RPBE on rescaled r2SCAN geometries predicts that a free-standing (001) slab, 1.11 nm thick, of orthorhombic NiSi (#62) (16-atomic-layer slab, both surfaces Si-terminated, unrelaxed spacing of 0.59 Å to the subsurface Ni layer, ordered Cl adlayer (5.9 atoms/nm²) on the top surface, T = 300 K, transport along [100]) (remark: not checked against measurements) has a ballistic conductance per width of 6.32 G₀/nm, a ballistic conductance per cross-sectional area of 0.433 ×10¹⁵ S/m², a ratio to the bulk's ballistic conductance per area of 0.679, a ratio to the bulk's conductivity (at the same constant relaxation time) of 0.414 and a ratio to the clean film's ballistic conductance (along the same crystal direction) of 1.04.
r2SCAN meta-GGA predicts that the V_Si–N complex in hexagonal TaSi2 (#180) (1 Si and 2 Ta around the nitrogen atom) has a vibrational energy ħω of N in the fixed host (lowest of three modes) of 46 meV, a vibrational energy ħω of N in the fixed host (middle of three modes) of 64 meV and a vibrational energy ħω of N in the fixed host (highest of three modes) of 80 meV.
DFT (PBEsol) gives the band of the O-H stretch of hydrogen-bonded OH bonded to In and Zr (one mode per cell) at the reacting site after the step O-ZrCl3* + H2O → O-ZrCl2(OH)* + HCl (earlier: ZrCl4 binds at O-H and loses Cl as HCl) on OH-terminated amorphous InGaZnO4 (6.9 OH nm⁻²) (cell area 1.2 nm²) (remark: not checked against measurements; one small patch, and a learned potential made the glass; other bonds also changed, which the equation doesn't show; the product may have lower forms) an infrared intensity (per cell, field normal to the surface) of 350 km/mol.
HSE06 hybrid DFT predicts that H interstitial near the amorphous Al2O3/amorphous Si3N4 interface (d = 0.5 Å from interface 2 into a-Al2O3, bonding: 1 O (q = +1), 2 Al (q = -1)) (remark: one site in one model; shallow levels aren't counted; its depth differs with its charge) has a stable charge with the Fermi level at the VBM of amorphous Si3N4 of 1 e and a stable charge with the Fermi level at the CBM of amorphous Si3N4 of -1 e.
HSE06 hybrid DFT predicts that a nearest-neighbor V_{N}–Li_{Al} pair in AlN (charge 0, spin 1/2, about Cs symmetry, nucleus: Al with 3 N at 1.84 to 1.85 Å, with the most spin, mean of 2 alike) has a quadrupole coupling eQVzz/h of ²⁷Al of 21.4 MHz, a field-gradient asymmetry η of 0.10, a net spin on the atom (in its Voronoi cell) of 0.238 electrons, a net s spin on the atom (in its PAW sphere) of 0.010 electrons, a net p spin on the atom (in its PAW sphere) of 0.035 electrons and a net d spin on the atom (in its PAW sphere) of 0.008 electrons.
HSE06 ΔSCF on r2SCAN+rVV10 geometries predicts that a C atom (in C8H13HfO; bonded to H, 2 C and Hf; one of 4 alike) of the adsorbed product of the step O-H* + Hf(MeCp)2Me(OMe) → O-Hf(MeCp)Me(OMe)* + MeCpH on hydroxylated monoclinic HfO2(-111), with 2.3 terminal OH and 2.3 bridging OH per nm² (coverage 0.76 per nm²) (remark: not checked against measurements; the product may have lower forms) has a core-level C 1s binding-energy shift (relative to C bonded to H, 2 C and Hf in gaseous Hf(MeCp)2Me(OMe), a mean over 4 such atoms) of -0.18 eV.
PBEsol ΔSCF on r2SCAN+rVV10 geometries predicts that an N atom (in C8H21N2Si; bonded to H, C and Si; donating an H bond to O) of reacted SiH2(NHtBu)2 (split into C8H21N2Si (on Cu and O) and OH (with O from the slab, with no bond to the surface)) on clean Cu2O(111) slab (adsorbate coverage of 0.81 per nm²) (remark: not checked against measurements; another termination may be more stable; the surface is metastable, as it has a lower form; includes a rearrangement of the slab; other products may be lower) has a core-level N 1s binding-energy shift (relative to N bonded to H, C and Si in gaseous SiH2(NHtBu)2) of -0.09 eV.
rev-vdW-DF2 gives the band of the Ga-N stretch of NH bonded to Ga and Si (mixed with the Si-N stretch of NH bonded to Ga and Si; one mode per cell) at the reacting site after the step N-H* + SiMe3(NMe2) → N-SiMe3* + HNMe2 on GaN(10-10) with NH2 and H coadsorbed one per site on all first-layer Ga and N atoms respectively (cell area 1.0 nm²) (remark: not checked against measurements; the product may have lower forms) an infrared intensity (per cell, field normal to the surface) of 1.0 km/mol.
r2SCAN meta-GGA predicts that Cr at a Σ = 7 (321)[-111] symmetric tilt boundary in BCC Mo (solute swapped for a Mo atom 1.8 Å from the plane of the boundary, one per 0.93 nm² of boundary area) (remark: this method missed its lab check) has a segregation energy from a substitutional site in bulk Mo (negative if bound) of -0.44 eV.
harmonic transition-state theory on rev-vdW-DF2 predicts that the elementary step Co(CO)4* → Co(CO)3* + CO* on CoAl(110) (Al/Co termination) precovered with 2.2 CH3CH(CH2)CH3 per nm² (surface cell area 0.91 nm²) (remark: this method missed its lab check on clean surfaces' barriers; may be too fast, as any rise to the separated fragments isn't counted) has a log10 of the reaction probability per collision from the gas (300 °C, if the layer doesn't block it) of 0.0.
HSE06 hybrid DFT predicts that a silicon vacancy close to the Si(001)/Al2O3 interface (4.6 Å into the Si from interface 2, the lower (001) face of Si against Al2O3, at a site bonded to 4 Si) (remark: one site in one model) has a net spin moment (charge state 0) of 0.00 μB and a shortest distance across the vacancy, Si-Si (charge state 0) of 2.71 Å.
r2SCAN+rVV10//rev-vdW-DF2 gives dissociation of adsorbed N2H4 into 2 NH2* on Ru(10-15) precovered with 1.8 EtCp nm⁻² (surface cell area 1.69 nm²) (remark: the same calculation in rev-vdW-DF2 missed its lab check on clean surfaces' barriers; the clean surface's cell may differ in width) an energy of the transition state less that on the clean surface, both relative to the gas of 0.50 eV.
HSE06 on r2SCAN geometries predicts that an O atom (bonded to 3 In; 2.96 Å from the defect) at two interstitial H from a split H2 (charge 0; as one H on metal and a hydroxyl; the metals nearest to either H are In at 1.9 Å, In at 2.1 Å, In at 2.6 Å, In at 2.6 Å and In at 3.1 Å) in amorphous In2O3 (remark: such values missed their lab check; a learned potential made the glass; includes a lasting rearrangement of the glass; the sign means little, as η is near 1) has a quadrupole coupling C_Q of ¹⁷O of -5.07 MHz.
r2SCAN meta-GGA gives Si on Ge's site next to Si on Ge's site in alpha-quartz GeO2 (P3121) (charge 0, C1 symmetry, local vibrational mode: the 2nd highest of 16) (remark: its lab check passed, but had no case like this) an isotope shift of the harmonic wavenumber (³⁰Si in place of ²⁸Si at both of the defect's Si) of -4.2 cm-1.
HISS predicts that O interstitial near the amorphous HfO2/amorphous In3GaZn2O8 interface (1.4 Å into the amorphous HfO2 from interface 2, bonded to 2 Hf + 1 O at charge 0, bonded to 2 Hf + 1 Zn at charge -2, Fermi level at the VBM of amorphous In3GaZn2O8, against O2 molecules) (remark: one site in one model; the defect moves or rebonds away from this site; not converged with the cell's size; not checked against measurements) has a formation energy (charge -1) of 4.13 eV and a formation energy (charge -2) of 5.57 eV.
ωB97X-D3(BJ) predicts that a ligand-transfer intermediate in the gas-phase reaction AlF3 + SnCl4 → AlClF2 + SnCl3F (singlet, with both the reactant and the product bonds) has a Al-F distance (bond that the reaction breaks) of 1.72 Å, a Al-F Mayer bond order (bond that the reaction breaks) of 0.79, a Sn-Cl distance (bond that the reaction breaks) of 2.43 Å, a Sn-Cl Mayer bond order (bond that the reaction breaks) of 0.67, a Al-Cl distance (bond that the reaction forms) of 2.29 Å and a Al-Cl Mayer bond order (bond that the reaction forms) of 0.62.